Calculated properties

| compound | symmetry | system | theory | remark | result |
|---|---|---|---|---|---|
| one extra Rh atom in a BPSG network with three B and two P to every 14 Si | - | charge +3, Fermi level at the gap centre, ⟨lowest-energy site⟩ averaged over the simulation cells | DD-PBE0 on r2SCAN geometries | not checked against measurements; the glass is a bond-switching model | E_sol vs. isolated Rh atom 3.35 eV |
| gaseous Mo(NtBu)2(NH2)2 | - | name: diamidobis(tert-butylimido)molybdenum | G0W0@ωB97X-D3(BJ)//ωB97X-D3(BJ) | not checked against measurements | negative of the energy of occupied level 13 relative to vacuum, counted from the highest, degenerate levels grouped 13.8 eV; negative of the energy of occupied level 14 relative to vacuum, counted from the highest, degenerate levels grouped 15.0 eV; negative of the energy of occupied level 15 relative to vacuum, counted from the highest, degenerate levels grouped 15.2 eV; negative of the energy of occupied level 16 relative to vacuum, counted from the highest, degenerate levels grouped 15.4 eV; negative of the energy of occupied level 17 relative to vacuum, counted from the highest, degenerate levels grouped 15.9 eV; negative of the energy of occupied level 18 relative to vacuum, counted from the highest, degenerate levels grouped 17.5 eV |
| Co | P6₃/mmc, hexagonal | cleavage along a (0001) plane doped with Cr at Co sites, Γ_Cr = 4.78 nm⁻² (1 per 4 primitive 2D cells), cell charge q = 0, cut between atomic planes spaced by 1.98 Å, post-cleavage state with Cr on the geometry-optimized surface | PBEsol | - | E_vac − EF (of the face with Cr) 5.1 eV |
| orthorhombic Pbca (antipolar) Hf₀.₅Zr₀.₅O₂ doped with La at a 6.25% cation-site fraction and O-deficient through 1.56% compensating and 3.12% uncompensated O-site vacancies | - | fully relaxed, single Hf₁₅Zr₁₅La₂O₆₁ SQS | r2SCAN | not checked against measurements | short lattice constant of the pseudocubic cell 5.043 Å; intermediate edge length of the pseudocubic cell 5.111 Å; maximum pseudocubic lattice parameter 5.275 Å |
| polar orthorhombic (Pca21) HfO₂ with Sr on 6.25% of the cation sites and compensating vacancies on 3.12% of the O sites | - | in-plane lattice fixed to the polar phase's (111) plane at -2% biaxial strain, most stable orientation of this phase, one Hf₃₀Sr₂O₆₂ special quasirandom structure | HSE06 on r2SCAN+rVV10 geometries | not checked against measurements | HOMO offset relative to the polar Pca2_1 film, with levels aligned at the anions 0.00 eV; lowest unoccupied level relative to that of the polar Pca21 film, aligned at the anions 0.00 eV |
| dissociation of adsorbed CH₃CH₂I into adsorbed C₂H₅ and I on Ru(0001) with 1.3 preadsorbed ethylbenzene molecules per nm² | - | 1.59 nm² cell, PhEt: ethylbenzene | harmonic transition-state theory on r2SCAN+rVV10//rev-vdW-DF2 | the same calculation in rev-vdW-DF2 missed its lab check on clean surfaces' barriers | log₁₀ of the forward rate constant kf (s⁻¹) at 200 °C 9.9; log₁₀ of the forward rate constant kf (s⁻¹) at 300 °C 10.5; log₁₀ of the forward rate constant kf (s⁻¹) at 400 °C 10.9; base-10 logarithm of the per-site reverse rate constant in s⁻¹ at 300 °C and unit coverages -4.3 |
| glassy In₂O₃ | - | O atom (bonded to 4 In; 2.78 Å from the defect) at an O vacancy (charge +2; the missing O was bonded to 4 In; nearest metals In at 2.1 Å, In at 2.3 Å, In at 2.6 Å, In at 2.7 Å and In at 3.3 Å) | r2SCAN | not checked against measurements; a learned potential made the glass; without the cell's charged background, about 0.2 eV higher per unit of positive charge; with the core hole its sign may differ | O 1s binding energy shift in the initial-state approximation, relative to the O mean in the pristine film 0.29 eV; initial-state oxygen 1s core-electron binding energy minus that of the same atom without the defect 0.43 eV |
| bare Au(111) substrate | - | ordered monolayer of the phosphonic acid C6H7O3P (R-PO(OH)2 → RPO3* + H2, R = phenyl), packing density 3.92 molecules/nm², 2 per supercell | BEEF-vdW on rev-vdW-DF2 geometries | not checked against measurements; without the herringbone reconstruction | per-molecule reaction energy ΔEr (from the uncoated surface and gaseous reactant, ΔEr < 0 favorable) 1.44 eV; bare-surface work function Φ0 5.39 eV |